Ti substituting for Ga in InGaZnO4 (space group R3m) (1 in 4) was studied in DFT-PBE, where its a-axis lattice constant equals 3.384 Å, its c-axis length equals 26.27 Å, its average of the 5 shortest interatomic distances from the doping site equals 1.932 Å and its per-atom volume change ΔV/V0 equals 1.853 %.

As measured, TiO2 (anatase, I41/amd) has an ionisation energy of 7.3 eV (valence band maximum relative to vacuum). Within DFT-PBEsol, a (010)-oriented surface of TiO2 (titania) (space group Pnma, orthorhombic) (7.5 Å slab) is found to have an ionization potential of 7.7 eV.

Within PET-OMat-S (machine-learned potential), Co4Cu (space group Immm, orthorhombic) is found to have a min. optical phonon freq. at Γ (imag. as negative) of 107.4 cm⁻¹.

the (110) fct CoPt surface (3.8 Å slab) was studied in DFT-PBEsol, where its electronic density of states near the Fermi level (within about 0.2 eV) equals 1.549 states/eV per atom, its spin polarisation near the Fermi level equals -74.43 % and its largest local spin magnetic moment μ_spin equals 2.000 Bohr magnetons.

In the lab, InAs (F-43m) shows an ionisation energy of 5.3 eV (photoemission threshold). Within DFT-PBEsol, the (10-10) wurtzite indium(III) arsenide surface (space group P63mc, hexagonal) (14.9 Å slab) is found to have an ionization potential of 4.9 eV.

Cu3TaS2Te2 (space group Cmm2, orthorhombic) was studied in DFT (LDA), where its volume per atom equals 22 Å^3/atom.

InGaP2 (space group R-3m, rhombohedral) was studied in r2SCAN+D3(BJ), where its electronic density of states near the Fermi level (within about 0.4 eV) equals 0.422 states/eV per atom.

Within DFT-PBE, the (10-10) MnFeTe2 surface (space group P-3m1, trigonal) (7.2 Å slab) is found to have a largest local spin magnetic moment μ_spin of 3.524 Bohr magnetons.

Within DFT-PBEsol, the neutral Mo vacancy (V_Mo) (site 2 of 2) in TaWMo2P4 (space group Amm2, orthorhombic) (24 atoms/cell) is found to have an electronic density of states near the Fermi level (within about 0.4 eV) of 0.348 states/eV per atom.

Within HSE06@PBE, Ba3GeO5 (space group I4/mcm) is found to have a calculated bandgap energy of 4.6 eV.

The (11-20) surface of TaNbC (space group P3m1) (4.7 Å film) was studied in DFT-PBEsol, where its electronic density of states near the Fermi level (within about 0.2 eV) equals 0.809 states/eV per atom.

Within DFT-PBE, the (0001) hcp copper surface (8.4 Å slab) is found to have a separation of the film's two opposite outermost atomic planes of 6.267 Å and a smallest interatomic separation of 2.564 Å.